## LaOBiTe2 in P4/nmm, #129
PBEsol results
computed band gap: 0.51 eV

## Hf4C3N in Pm-3m, neutral O interstitial, 32-atom cell, from the pure elements
MACE-MPA-0 (machine-learned potential) results
defect formation energy: 0.50 eV

## ZnSnN2 in R3m, #160, neutral Sn on the Zn site, 28-atom supercell, referenced to the pure elements
PET-OMat-S (machine-learned potential) results
defect formation energy: 0.79 eV

## Ni3Al4 in C2/m, #12, (001) facet, 4.6 Å thick film
PBE results
mean distance to the nearest neighbour: 2.376 Å
distance between the film's outermost nuclei: 2.989 Å
shortest distance between two atoms: 2.362 Å